Calculated properties

| Compound | Space group | Case | Functional | Result |
|---|---|---|---|---|
| NbRu$_{3}$P$_{2}$ | Pmc2$_{1}$ | - | r2SCAN meta-GGA | average QTAIM charge of Nb 1.39 e; average QTAIM charge of Ru -0.13 e; average QTAIM charge of P -0.50 e |
| Ti$_{2}$Rh$_{2}$BiSb | Pm | - | r2SCAN meta-GGA | number of 6p electrons per bismuth atom in filled states 3.6; Bi 6p-band center vs. VBM (occupied states) -3.30 eV; number of 5s electrons per antimony atom in filled states 1.5; Sb 5s-band center vs. VBM (occupied states) -10.10 eV; number of 5p electrons per antimony atom in filled states 3.6; Sb 5p-band center vs. VBM (occupied states) -3.50 eV |
| filled skutterudite SmFe4P12 | - | - | r2SCAN meta-GGA | reflectivity (450 nm) 46 %; reflectivity (550 nm) 46 %; reflectivity (633 nm) 47 %; reflectivity (650 nm) 48 % |
| Cs$_{5}$CrCl$_{8}$ | Cmmm | - | r²SCAN+U+rVV10 | fully spin-polarised energy range at the top of the valence band 0.07 eV; E$_{CBM}$(opposite spin) − E$_{CBM}$ 1.43 eV |
| Nb$_{6}$AlSn | Amm2 | Sn-119 Mossbauer data | r2SCAN meta-GGA | Sn Mössbauer isomer shift with respect to CaSnO$_{3}$ or SnO$_{2}$ 1.45 mm/s; Sn Mössbauer ΔE$_{Q}$ 0.08 mm/s; Sn-site V$_{zz}$ -0.91 ×10²¹ V/m²; electric field gradient asymmetry η at the tin nucleus 0.10 |
| La$_{2}$NiPt$_{3}$Zn$_{4}$ | P$\bar{4}$m2 | - | r2SCAN meta-GGA | PDOS(E$_{F}$) of lanthanum 5d orbitals per eV per atom of La 0.71; PDOS(E$_{F}$) of lanthanum 4f orbitals per eV per atom of La 0.091; PDOS(E$_{F}$) of nickel 3d orbitals per eV per atom of Ni 0.35; PDOS(E$_{F}$) of platinum 5d orbitals per eV per atom of Pt 0.18; PDOS(E$_{F}$) of zinc 3d orbitals per eV per atom of Zn 0.009 |
| RuIrTe6 | P-1 | - | r²SCAN+rVV10 | cell volume per atom 25.1 Å³/atom |
| FeAuI$_{4}$ | I$\bar{4}$ | - | r²SCAN+U+rVV10 | density-of-states mass of conduction electrons 4.4 m_e; N$_{C}$ (300 K) 2.3e+20 cm^-3; gap to the next-higher conduction band in the same spin channel 0.03 eV; hole effective mass m$_{p}$* 1.7 m_e; DOS effective mass m*$_{DOS}$ (holes) 4.9 m_e; VB effective density of states at 300 K 2.7e+20 cm^-3 |
| V$_{2}$Fe$_{3}$Zn | P4/mmm | - | r2SCAN meta-GGA | real permittivity ε′ at 633 nm 1.5; imaginary relative permittivity (2nk) at 633 nm 30 |
| Ca$_{2}$PbSnS$_{4}$ | P2/m | - | r2SCAN meta-GGA | electron band mass 0.34 m_e |
| SrPuCl$_{4}$ | C2/c | - | r²SCAN+rVV10 | hole eff. mass (c direction) 18 m_e |
| ScTi$_{2}$PtN | I4/mcm | - | r2SCAN meta-GGA | average interband contribution to Im(ε) in the 800–2500 nm range 30 |
| C$_{24}$H$_{16}$Mo$_{3}$N$_{4}$O$_{9}$ | C2 | - | r²SCAN+rVV10 shifted to the HSE06 gap | zero-frequency electronic refractive index 1.96; high-frequency dielectric constant 3.84; real part of the complex refractive index at 589 nm 2.06; long-wavelength refractive-index anisotropy 0.452; birefringence (λ = 589 nm) 0.534; Abbe number 13 |
| Sc2Mo3Ge4 | Pnma | - | r2SCAN meta-GGA | Sc-site V$_{zz}$ -0.51 ×10²¹ V/m²; electric field gradient asymmetry η at the scandium nucleus 0.54; magnitude of the Sc quadrupole coupling constant 2.72 MHz; highest Sc NQR frequency 0.564 MHz |
| Ba$_{6}$Bi$_{2}$SbI$_{3}$ | C2/m | - | r²SCAN+rVV10 | average QTAIM charge of Ba 1.34 e; average QTAIM charge of Bi -1.81 e; average QTAIM charge of Sb -1.86 e; average QTAIM charge of I -0.85 e |
| Pb2BiSbO8 | Cmmm | - | r2SCAN meta-GGA | cell volume per atom 14.1 Å³/atom |